compound  symmetry  system  functional  remark  log₁₀ solubility of Br (Br/host atomic ratio) at 100 °C  log₁₀ solubility of Br (Br/host atomic ratio) at 400 °C  log₁₀ solubility of Br (Br/host atomic ratio) at 800 °C
cubic RuSi (ruthenium monosilicide)  Pm-3m, #221  interstitial bromine atom, under 1 bar of Br2, if no compound forms  RPBE on rescaled r2SCAN geometries  not checked against measurements; the small cell strains the interstitial, raising its energy  -143.5  -81.1  -52.2
cubic Ta (tantalum)  Im-3m, #229  interstitial bromine atom, under 1 bar of Br2, if no compound forms  r²SCAN  not checked against measurements  -55.7  -33.0  -22.4
CoAl  Pm-3m  interstitial Br, under 1 bar of Br2, if no compound forms  PBEsol on rescaled r2SCAN geometries  not checked against measurements; run without spin, though r2SCAN would give the crystal moments; the small cell strains the interstitial, raising its energy  -129.7  -73.9  -48.0
cubic RhAl (rhodium aluminide)  Pm-3m, #221  interstitial bromine atom, under 1 bar of Br2, if no compound forms  RPBE on rescaled r2SCAN geometries  not checked against measurements; the small cell strains the interstitial, raising its energy  -123.9  -70.6  -45.8